Calculated properties

HSE gives triclinic NaVWO6 (space group P1, triclinic) a calculated smallest direct gap of 3.12 eV.